compound & system & method & remark & quadrupole coupling C_Q of ¹¹⁵In [MHz] & field-gradient asymmetry η \\
\hline
In-Ga-Zn oxide (amorphous, 4:2:3 metal atomic ratio) & In atom (neighbours O at 2.10, 2.11, 2.16, 2.38 and 2.40 Å; H at 1.88 Å; nearest metal Zn at 2.82 Å; 1.88 Å from the defect) at interstitial H (charge -1; as H on metal; nearest metals In at 1.9 Å, Ga at 2.0 Å, Ga at 2.1 Å, Ga at 2.8 Å and Zn at 3.4 Å) & LAK on r2SCAN geometries & such values missed their lab check, which had only other elements; a learned potential made the glass; usually not the lowest form at this charge & -138 & 0.59 \\